At the DFT (PBEsol) level, Fe (elemental iron) (Im-3m) (under uniaxial tension along [110], all other stress components relaxed) (remark: past the first instability in PBEsol) shows a stiffness of the softest long-wavelength acoustic wave (at 15% tensile strain) of -1.5 GPa, a stiffness of the softest long-wavelength acoustic wave (at 17.5% tensile strain) of -3.3 GPa and a stiffness of the softest long-wavelength acoustic wave (at 27.5% tensile strain) of -22.1 GPa.
At the DFT (r2SCAN) level, NiAl (nickel monoaluminide) (Pm-3m) (under uniaxial tension along [210], all other stress components relaxed) shows a stiffness of the softest long-wavelength acoustic wave (at 22.5% tensile strain) of 28.9 GPa and a stiffness of the softest long-wavelength acoustic wave (at 27.5% tensile strain) of 10.5 GPa.